When the recoil ejection of SiF from the surface of slab of Si(100)-(2×1) with each dimer atom capped by one H and 3.4 caps per nm² subsequently exchanged for F (whole SiF group kicked along the outward surface normal, 3 Si–Si bonds to the surface, group's Si atom 1.51 Å below the topmost atom, 1.18 nm² cell, 0 K) is calculated with r²SCAN, the mean length of its Si-Si bonds to the surface (before the kick) is 2.37 Å, the Si-F bond length within the group (before the kick) is 1.62 Å and the sum of Bader charges over the group's atoms prior to recoil is -0.08 e.